First-principles data

hybrid DFT (HSE06) gives Si→Ga substitution at the ZrSi<sub>2</sub>(010)/Si(001) junction interface (impurity sheet density 1.69×10¹⁴ cm⁻²) (remark: a lone dopant may differ; an idealized interface; the same calculation in r2SCAN failed its lab check) a ΔΦ<sub>Bn</sub> (doped − undoped) of 0.04 eV. DFT (r2SCAN) predicts that S_Si substitutional impurity at the CoSi<sub>2</sub>(111)∥Si(111) interface, type-A orientation (impurity sheet density 0.65×10¹⁴ cm⁻²) (remark: a nearly equal site gives another shift; an idealized interface; this method failed its lab check) has a ΔΦ<sub>Bn</sub> (doped − undoped) of 0.02 eV. DFT (r2SCAN) predicts that fluorine on an interstitial interface site of a TiN(001) film on Si(001) (impurity sheet density 0.67×10¹⁴ cm⁻²) (remark: an idealized interface; this method failed its lab check) has a ΔΦ<sub>Bn</sub> (doped − undoped) of 0.01 eV. hybrid DFT (HSE06) gives Pt_Zr at the ZrB<sub>2</sub>(0001)/GaN(0001) interface (impurity sheet density 2.85×10¹⁴ cm⁻²) (remark: carriers limit the shift; a lone dopant may differ; an idealized interface; the same calculation in r2SCAN failed its lab check on Si and Ge) a ΔΦ<sub>Bn</sub> (doped − undoped) of -0.49 eV. DFT (r2SCAN) predicts that Si→Sb substitution at the PdSi(001)/Si(111) junction interface (impurity sheet density 1.3×10¹⁴ cm⁻²) (remark: an idealized interface; this method failed its lab check) has a ΔΦ<sub>Bn</sub> (doped − undoped) of -0.07 eV. hybrid DFT (HSE06) gives B in place of Si at the interface of TiC(111) on 4H-SiC(000-1) (3.05×10¹⁴ per cm²) (remark: a lone dopant may differ; an idealized interface; the same calculation in r2SCAN failed its lab check on Si and Ge) a ΔΦ<sub>Bn</sub> (doped − undoped) of 0.70 eV. DFT (r2SCAN) predicts that TiN(111)/Si(111) interface with As substituted for Si (impurity sheet density 0.65×10¹⁴ cm⁻²) (remark: an idealized interface; this method failed its lab check) has a ΔΦ<sub>Bn</sub> (doped − undoped) of -0.01 eV. hybrid DFT (HSE06) predicts that Cl as an interstitial at the interface of Er3Si5(0001) on Si(111) (1.3×10¹⁴ per cm²) (remark: another sort of site lies lower; a coarse k-mesh; a lone dopant may differ; an idealized interface; the same calculation in r2SCAN failed its lab check) has a ΔΦ<sub>Bn</sub> (doped − undoped) of 0.04 eV. hybrid DFT (HSE06) gives Sb-for-Si substitution at the C49-TiSi<sub>2</sub>(131)//Si(111) interface (impurity sheet density 1.3×10¹⁴ cm⁻²) (remark: an idealized interface; the same calculation in r2SCAN failed its lab check) a ΔΦ<sub>Bn</sub> (doped − undoped) of -0.20 eV. DFT (r2SCAN) gives Pt dopant on the interfacial Ti site of the Ti<sub>5</sub>Si<sub>3</sub>(10-11)/Si(001) contact (impurity sheet density 0.56×10¹⁴ cm⁻²) (remark: another sort of site lies lower; a nearly equal site gives another shift; an idealized interface; this method failed its lab check) a ΔΦ<sub>Bn</sub> (doped − undoped) of 0.07 eV. hybrid DFT (HSE06) gives B in place of Si at the interface of NiSi2(111) on Si(111), type A (1.95×10¹⁴ per cm²) (remark: the Fermi level reaches a band edge; a lone dopant may differ; an idealized interface; the same calculation in r2SCAN failed its lab check) a ΔΦ<sub>Bn</sub> (doped − undoped) of 0.42 eV. hybrid DFT (HSE06) predicts that Si→Ge substitution at the ZrSi(001)/Si(111) junction interface (impurity sheet density 1.95×10¹⁴ cm⁻²) (remark: an idealized interface; the same calculation in r2SCAN failed its lab check) has a ΔΦ<sub>Bn</sub> (doped − undoped) of -0.01 eV. DFT (r2SCAN) gives Al/Ge junction, Al(001) on Ge(001), with substitutional S on the Ge site at the interface (impurity sheet density 1.55×10¹⁴ cm⁻²) (remark: another sort of site lies lower; an idealized interface; this method failed its lab check) a ΔΦ<sub>Bn</sub> (doped − undoped) of -0.08 eV. hybrid DFT (HSE06) gives substitutional La on the Ti site at the C54-TiSi<sub>2</sub>(010)/Si(001) interface (impurity sheet density 1.35×10¹⁴ cm⁻²) (remark: a lone dopant may differ; an idealized interface; the same calculation in r2SCAN failed its lab check) a ΔΦ<sub>Bn</sub> (doped − undoped) of -0.03 eV. DFT (r2SCAN) gives interfacial gallium impurity on silicon lattice sites, CoSi<sub>2</sub>(001) on Si(001), with half a monolayer of cobalt (impurity sheet density 0.84×10¹⁴ cm⁻²) (remark: an idealized interface; this method failed its lab check) a ΔΦ<sub>Bn</sub> (doped − undoped) of 0.01 eV. DFT (r2SCAN) gives O in an interstitial position at the interface of a C54-phase TiSi<sub>2</sub>(311) film with Si(111) (impurity sheet density 1.3×10¹⁴ cm⁻²) (remark: an idealized interface; this method failed its lab check) a ΔΦ<sub>Bn</sub> (doped − undoped) of -0.06 eV. hybrid DFT (HSE06) predicts that Ga in place of Si at the interface of NiSi2(110) on Si(110) (1.59×10¹⁴ per cm²) (remark: an idealized interface; the same calculation in r2SCAN failed its lab check) has a ΔΦ<sub>Bn</sub> (doped − undoped) of -0.01 eV. DFT (r2SCAN) predicts that Ge→N substitution at the NiGe(101)/Ge(111) junction interface (impurity sheet density 1.79×10¹⁴ cm⁻²) (remark: another sort of site lies lower; the Fermi level reaches a band edge; an idealized interface; this method failed its lab check) has a ΔΦ<sub>Bn</sub> (doped − undoped) of 0.09 eV. DFT (r2SCAN) predicts that Si→Sb substitution at the TiSi(001)/Si(111) junction interface (impurity sheet density 0.49×10¹⁴ cm⁻²) (remark: the Fermi level reaches a band edge; an idealized interface; this method failed its lab check) has a ΔΦ<sub>Bn</sub> (doped − undoped) of -0.09 eV. DFT (r2SCAN) predicts that Mg_In at the TiN(001)/InP(001) interface (impurity sheet density 1.43×10¹⁴ cm⁻²) (remark: a nearly equal site gives another shift; the Fermi level reaches a band edge; a lone dopant may differ; an idealized interface; this method failed its lab check on Si and Ge) has a ΔΦ<sub>Bn</sub> (doped − undoped) of 0.70 eV. DFT (r2SCAN) predicts that Si→N substitution at the Ti<sub>5</sub>Si<sub>3</sub>(10-11)/Si(001) junction interface (impurity sheet density 0.56×10¹⁴ cm⁻²) (remark: another sort of site lies lower; an idealized interface; this method failed its lab check) has a ΔΦ<sub>Bn</sub> (doped − undoped) of 0.01 eV. DFT (r2SCAN) predicts that oxygen in an interstitial site at the interface of a CoSi<sub>2</sub>(111) film on Si(111) with type-A orientation (impurity sheet density 1.95×10¹⁴ cm⁻²) (remark: a lone dopant may differ; an idealized interface; this method failed its lab check) has a ΔΦ<sub>Bn</sub> (doped − undoped) of -0.09 eV. DFT (r2SCAN) predicts that Ti<sub>5</sub>Si<sub>3</sub>(0001)//Si<sub>0.5</sub>Ge<sub>0.5</sub>(111) interface, S on Ge/Si site (impurity sheet density 1.88×10¹⁴ cm⁻²) (remark: another sort of site lies lower; a lone dopant may differ; an idealized interface; this method failed its lab check) has a ΔΦ<sub>Bn</sub> (doped − undoped) of -0.03 eV. DFT (r2SCAN) predicts that W_Ni at the NiSi(001)/Si(001) interface (impurity sheet density 1.12×10¹⁴ cm⁻²) (remark: a lone dopant may differ; an idealized interface; this method failed its lab check) has a ΔΦ<sub>Bn</sub> (doped − undoped) of -0.07 eV.